Simulation summary

At the ωB97X-D3(BJ) level, the transition state of the gas-phase reaction MoO2(acac)2 + C6H5OH → MoO(OC6H5)(acac)2(OH) (singlet path; second reactant: a molecular model of a phenolic hydroxyl; surface modeled: an oxidised carbon mask, or a resist; acac: acetylacetonate) shows an imaginary frequency magnitude of 1244 cm^-1 and a q_Hirshfeld (first reactant fragment) of 0.09 e. According to ωB97X-V, the transition structure for Mo(C2H5)Br4I formation from MoBr4 and CH3CH2I by gas-phase oxidative addition (reaction path with spin multiplicity 1) (remark: spin-contaminated) has an imaginary frequency magnitude of 300 cm^-1, a r_Mo–H (extra reactant–reactant bond) of 2.04 angstrom, a Mayer bond index of the additional Mo–H bond joining the two reactants of 0.21 and a q_Hirshfeld (first reactant fragment) of -0.07 e. According to ωB97X-D3(BJ), the activated complex in the gas-phase protolytic reaction between Zr(OH)3Cl and H2O that yields Zr(OH)4 and HCl (reaction path with spin multiplicity 1) has an imaginary frequency magnitude of 236 cm^-1 and a q_Hirshfeld (first reactant fragment) of 0.03 e. At the ωB97X-D3(BJ) level, the transition state of the gas-phase protolysis Nb((CH3)3CN)(N(CH3)2)3 + N2H4 → Nb((CH3)3CN)(N(CH3)2)2(NH2NH) + HN(CH3)2 (reaction path with spin multiplicity 1) shows an imaginary frequency magnitude of 1056 cm^-1 and a q_Hirshfeld (first reactant fragment) of -0.09 e. According to ωB97X-D3(BJ), the transition state of the gas-phase abstraction Rh(Me-amd)(CO)2 + O → Rh(CH3NC(CH3)NCH2)(CO)2 + OH (triplet path; Me-amd: N,N'-dimethylacetamidinate) has an imaginary frequency magnitude of 1861 cm^-1, a r_Rh–O (extra reactant–reactant bond) of 2.16 angstrom, a Mayer bond index of the additional Rh–O bond joining the two reactants of 0.78, a q_Hirshfeld (first reactant fragment) of 0.37 e and a sum of atomic spin populations over the first reactant of 1.13. According to ωB97X-D3(BJ), the transition state of the gas-phase oxidative addition Pt(CH3)2(cod) + GeH4 → PtH(GeH3)(CH3)2(cod) (singlet path; cod: 1,5-cyclooctadiene) has an imaginary frequency magnitude of 74 cm^-1 and a q_Hirshfeld (first reactant fragment) of 0.03 e. At the ωB97X-D3(BJ) level, the transition state of the gas-phase ligand exchange Rh(EtCp)(chd) + AlH3 → RhH(chd) + AlH2(EtCp) (singlet path, step 1 of 2; chd: 1,3-cyclohexadiene) shows an imaginary frequency magnitude of 257 cm^-1, a r_Rh–Al (extra reactant–reactant bond) of 3.02 angstrom, a Mayer bond index of the additional Rh–Al bond joining the two reactants of 0.15 and a q_Hirshfeld (first reactant fragment) of 0.30 e. At the ωB97X-D3(BJ) level, the transition state of the gas-phase protolysis YCp3 + HCOOH → Y(HCOO)Cp2 + CpH (singlet path) shows an imaginary frequency magnitude of 1377 cm^-1 and a q_Hirshfeld (first reactant fragment) of 0.08 e.